C16H12MnN2O4 (P-1, No. 2) was studied in r2SCAN+rVV10, where its magnetization M equals 0.00 μB per atom.
Within r2SCAN+U, Ba2ScWO6 (R-3m, No. 166) is found to have a magnetization M of 0.00 μB per atom.
Within r2SCAN+U+rVV10, C2H14CuF8N2O4V2 (P-1, No. 2) is found to have a magnetization M of 0.03 μB per atom.
rutile CrO2 (P42/mnm) was studied in r2SCAN+U, where its magnetization M equals 0.67 μB per atom. In the lab, CrO2 (P42/mnm) shows a saturation moment per atom of 0.69 μB (0 K).
La3WO7 (P2_1/m, No. 11) was studied in r2SCAN+U, where its magnetization M equals 0.00 μB per atom.
Within r2SCAN+U, USiO4 (I4_1/amd, No. 141) is found to have a magnetization M of 0.00 μB per atom.
Within r2SCAN+U, Bi2Fe2O7 (Fd-3m, No. 227) is found to have a magnetization M of 0.73 μB per atom.
Within r2SCAN, Eu2GeS4 (P2_1, No. 4) is found to have a magnetization M of 2.00 μB per atom.
GeV2O6 (P-1, No. 2) was studied in r2SCAN+U, where its magnetization M equals 0.22 μB per atom.
Within r2SCAN, AgGeTeO6 (C2/c) is found to have a magnetization M of 0.00 μB per atom.
Within r2SCAN+U, Sc4V2O9 (P-3c1, No. 165) is found to have a magnetization M of 0.00 μB per atom.
Within r2SCAN+U, La2NiO4 (I4/mmm, No. 139) is found to have a magnetization M of 0.00 μB per atom.
Within r2SCAN+U+rVV10, Cs3V2Br9 (P6_3/mmc, No. 194) is found to have a magnetization M of 0.29 μB per atom.
thortveitite-type Mn2P2O7 was studied in r2SCAN+U, where its magnetization M equals 0.00 μB per atom.
AgFeV2O7 (P-1, No. 2) was studied in r2SCAN+U, where its magnetization M equals 0.00 μB per atom.
Within r2SCAN+rVV10, LiEuPSe4 (Ama2, No. 40) is found to have a magnetization M of 0.00 μB per atom.